Computed values

With GGA-PBEsol, we obtain for InGa4N5 (indium gallium nitride) (No. 82) (compare: mixture) a GGA-PBEsol atomic volume of 12.10 Å³ per atom and a PBEsol formation enthalpy ΔH_f at 0 K of -0.445 eV/atom. With GGA-PBEsol, we obtain for intermetallic Y5Ir2Bi (No. 140) (compare: mixture) a GGA-PBEsol atomic volume of 25.11 Å³ per atom and a PBEsol formation enthalpy ΔH_f at 0 K of -0.760 eV/atom. Calculations on MnPd2 (Immm) (compare: structure) with GGA-PBEsol yield a GGA-PBEsol atomic volume of 14.15 Å³ per atom, a PBEsol formation enthalpy ΔH_f at 0 K of -0.163 eV/atom and a maximum atomic moment m_max at the PBEsol level of 3.64 μ_B. Calculations on SnV2C MAX phase (compare: mixture) with GGA-PBEsol yield a GGA-PBEsol atomic volume of 13.17 Å³ per atom, a PBEsol formation enthalpy ΔH_f at 0 K of -0.423 eV/atom and a maximum atomic moment m_max at the PBEsol level of 0.00 μ_B.